Simulation summary

Calculations on the neutral boron vacancy (V$_{\mathrm{B}}$) in wurtzite boron phosphide [P6$_3$mc] (P-rich limit, 36-atom supercell) with DFT-PBE yield a formation energy of 2.87 eV.
Calculations on neutral antisite chlorine on the bromine sublattice (Cl$_{\mathrm{Br}}$) in BrClV [Cm] (36-atom host supercell, chemical potentials taken from the elemental phases) with optB88-vdW (remark: doubtful: it includes the strain energy of another functional's geometry) yield a formation energy of -0.48 eV.
Calculations on the neutral aluminum vacancy (V$_{\mathrm{Al}}$) (4-fold site) in Al$_2$CS [R3m] (-2% biaxial strain in the (0001) plane of the ordered structure, 28-atom supercell, referenced to the pure elements) with PET-OMat-S+D3(BJ) (machine-learned potential) yield a formation energy of 3.98 eV.
With DFT-r2SCAN, we obtain for a neutral nitrogen interstitial (N$_{\mathrm{i}}$) in ThCr2Si2-type Ir$_2$Si$_2$Y (25-atom host supercell, chemical potentials taken from the elemental phases) a formation energy of -0.42 eV.
With DFT-PBE, we obtain for the neutral tellurium vacancy (V$_{\mathrm{Te}}$) (site 1 of 2) in ordered GeS$_{0.25}$Se$_{0.25}$Te$_{0.5}$ [Pm] (32-atom host supercell, chemical potentials taken from the elemental phases) (remark: doubtful: it includes the strain energy of another functional's geometry) a formation energy of 1.86 eV.
Calculations on neutral antisite silicon on the hafnium sublattice (Si$_{\mathrm{Hf}}$) in FeB-type hafnium monosilicide (Si-rich limit, 32-atom supercell) with LAK (remark: doubtful: it includes the strain energy of another functional's geometry) yield a formation energy of 3.13 eV.
With DFT-PBE, we obtain for a neutral boron interstitial (B$_{\mathrm{i}}$) in rock-salt indium nitride [Fm$\bar{3}$m] (In-rich limit, 32-atom supercell) a formation energy of 3.22 eV.
With DFT-r2SCAN, we obtain for the neutral antimony vacancy (V$_{\mathrm{Sb}}$) (site 1 of 2) in NiO$_3$Sb [R3] (40-atom host supercell, chemical potentials taken from the elemental phases) (remark: doubtful) a formation energy of 1.63 eV.
With MACE-MPA-0 (machine-learned potential), we obtain for the neutral arsenic vacancy (V$_{\mathrm{As}}$) in As$_2$Hf$_3$S$_3$ [P$\bar{6}$2m] (24-atom host supercell, chemical potentials taken from the elemental phases) a formation energy of 2.03 eV.
With DFT-r2SCAN, we obtain for the neutral tungsten vacancy (V$_{\mathrm{W}}$) (next to 3 S and 3 Se) in ordered WS$_{0.5}$Se$_{1.5}$ [P3m1] (24-atom host supercell, chemical potentials taken from the elemental phases) (remark: doubtful: it includes the strain energy of another functional's geometry) a formation energy of 5.39 eV.
With DFT-PBEsol, we obtain for the neutral antimony vacancy (V$_{\mathrm{Sb}}$) (site 4 of 4) in ordered Ta$_{0.25}$Nb$_{0.75}$Sb [Pmm2] (32-atom host supercell, chemical potentials taken from the elemental phases) (remark: doubtful: it includes the strain energy of another functional's geometry) a formation energy of 4.42 eV.
Calculations on a neutral boron interstitial (B$_{\mathrm{i}}$) in zirconium silicon sulfide (ZrSiS) [P4/nmm] (24-atom host supercell, chemical potentials taken from the elemental phases) with revPBE (remark: doubtful: it includes the strain energy of another functional's geometry) yield a formation energy of 3.54 eV.
With MACE-MPA-0 (machine-learned potential), we obtain for the neutral gallium vacancy (V$_{\mathrm{Ga}}$) in A15 GaMo$_3$ (Mo-rich limit, 32-atom supercell) a formation energy of 2.22 eV.
With PET-MAD-S 1.6+D3(BJ) (machine-learned potential), we obtain for a neutral Te vacancy (site 1 of 9) in Bi2Sb4Te9 [P1] (30-atom cell, from the pure elements) a formation energy of 1.66 eV.
With DFT-PBE, we obtain for the neutral sulfur vacancy (V$_{\mathrm{S}}$) in germanium disulfide (GeS$_2$) [I$\bar{4}$2d] (Ge-rich limit, 24-atom supercell) a formation energy of 0.83 eV.
With PET-OMat-S (machine-learned potential), we obtain for a neutral Zn-on-Al antisite in ZnInAlO4 [Imma] (28-atom cell, from the pure elements) a formation energy of 5.24 eV.